DFT results

GaSbO4 [F-43m] | HSE06 | electron band mass 0.33 m₀
CaPbTe2 [R-3m] | PBEsol | electron band mass 0.18 m₀
AlAsO4 [P2/c] | AM05 | electron band mass 0.37 m₀
Al4S4TeSe [Cm] | LDA | electron band mass 0.51 m₀
Rb2NaNbO4 [I-42m] | HSE06 | electron band mass 0.61 m₀
GaAlS2Se [Cm] | r2SCAN (remark: doubtful) | electron band mass 0.27 m₀
CuAgCoBr4 [I-4] | PBEsol (remark: doubtful: two programs disagree under PBEsol) | electron band mass 6.28 m₀
CsAlS2 [C2/c] | r2SCAN+SOC | electron band mass 0.34 m₀
Ag4Br3I [I-42m] | LDA | electron band mass 0.15 m₀
ZnInGaS3Te [P1] | PBEsol | electron band mass 0.18 m₀
NaMgBN2 [I-4m2] | PBEsol | electron band mass 0.46 m₀
Sc3In3AlGaN8 [P2/m] | r2SCAN+D3(BJ) | electron band mass 0.28 m₀